| Compound | Space group | Theory | Result |
|---|---|---|---|
| K3Bi2CrSe6 | C2/m | r²SCAN+rVV10 | atomic volume 28 Å3/atom |
| Cu2O(SeO3)2 | Pba2 | r²SCAN+rVV10 | distance to the convex hull 111 meV per atom; E_coh per atom 3.72 eV per atom; mass density 4.93 g/cm3 |
| K2TiF6 | Fm-3m | r2SCAN | potassium electric field gradient (Vzz) 0.00 ×10²¹ V/m²; titanium electric field gradient (Vzz) 0.00 ×10²¹ V/m²; fluorine electric field gradient (Vzz) 2.90 ×10²¹ V/m²; electric field gradient asymmetry η at the fluorine nucleus 0.00 |
| Ba2Mg3AgSn4 | P-4m2 | r2SCAN | formation energy from the elements -0.5 eV per atom |
| AuBe5 | F-43m | r2SCAN | elastic stiffness constant C11 334 GPa; elastic stiffness constant C12 50.3 GPa; elastic stiffness constant C44 124 GPa |
| bismuth zinc titanate | Amm2 | r2SCAN | average Bader volume of Bi 20.1 Å^3; average Bader volume of Zn 9.3 Å^3; average Bader volume of Ti 7.7 Å^3; average Bader volume of O 13.6 Å^3 |
| RbK2PuI6 | R3 | r²SCAN+rVV10 | calculated minimum direct energy gap 1.07 eV; calculated Eg^SOC 0.91 eV |
| CuAgAl | I4mm | r2SCAN | ωp 7.52 eV; rms Fermi velocity ⟨v_F²⟩^(1/2) 12.5 ×10⁵ m/s; ρ0λ product 11.1 ×10⁻¹⁶ Ω m²; lowest Drude plasma frequency 5.91 eV; largest principal value of ωp 8.21 eV; ρλ product along the best axis 9.53 ×10⁻¹⁶ Ω m² |